HSE06 predicts that a ruthenium substitutional on gallium (RuGa) in wurtzite gallium nitride [P6_3mc] (charge -1, spin 2, about Cs symmetry, nucleus: Ga with 4 N at 1.90 to 1.97 Å, 3.16 Å from the atom with the most spin, mean of 2 alike) (remark: the ground state is unsure; the isotropic part lacks core polarization) has an A_iso(⁶⁹Ga) of 7.97 MHz and a ⁶⁹Ga anisotropic hyperfine parameter b (A∥ = a + 2b) of 0.68 MHz.